Compound  Symmetry  System  Functional  Near-Fermi-level density of states (DOS, window half-width ≈ 0.4 eV) [states/eV per atom]  Degree of spin polarisation around E_F [%]  Total spin moment per cell [μ_B]  Maximum local spin moment [μ_B]
Pd3Au2Cu3  Pmmm  Mn substituting for Pd (site 2 of 3), 1 in 12  r2SCAN+rVV10  0.395  -3.87  4.848  4.269